[optB86b-vdW] bilayer of GaSe-type GaInSe2 (Se-Ga-In-Se from the bottom) on GaSe-type GaInSe2 (Se-In-Ga-Se from the bottom) in AbbA CbbC stacking, stacking notation starts at the bottom, capitals mark anions (remark: not checked against measurements): rigid-layer shear mode frequency = 15.1 1/cm, rigid-layer breathing mode frequency = 22.9 1/cm